Computed values

Within PBEsol, Sr2CaPt7Al2 (#166) is found to have a C33 of 232.2 GPa, a C44 of 51.24 GPa and a Poisson's ratio ν_H in the Hill approximation of 0.304.

Within r²SCAN, the (110) surface of Hf5NbRu4 (P4/mmm) (9.1 Å film) is found to have an average distance from each atom to its closest neighbor of 2.716 Å, a film thickness measured between the outermost atomic centers of 6.871 Å and a smallest interatomic separation of 2.645 Å.

Neutral H at an interstitial site (H_i) in BaMnS2O8 (#148) (periodic cell with 36 atoms) was studied in r²SCAN, where its displacement d_max of the most displaced host atom equals 0.305 Å.

Within rev-vdW-DF2, a neutral Mg vacancy (site 2 of 2) in Mg2HfSnO6 (R3) (40-atom cell) is found to have a total spin moment per cell of 2 μB and a largest on-site spin moment of 0.261 μB.

Y2VAsO8 (#82) was studied in HSE06 (remark: doubtful), where its m_e* equals 3.50 m0.

A neutral O vacancy (V_O) (site 2 of 3) in CuB2SnO6 (#2) (pure-element reservoirs, 30-atom supercell) was studied in SevenNet-l3i5 (machine-learned potential), where its formation energy E_f equals 4.1 eV.

A neutral Fe vacancy (V_Fe) in TiFe2Ga (#225) (pure-element reservoirs, 32-atom supercell) was studied in r²SCAN+rVV10 (remark: doubtful), where its formation energy E_f equals 0.5 eV.

LaRuNiAs2 (#129) was studied in BEEF-vdW (remark: doubtful: it includes the strain energy of another functional's geometry), where its heat of formation equals -0.8 eV per atom.